DFT results

r2SCAN run on La5S8I15 (Cm) finished: energy above competing phases = 17 meV/atom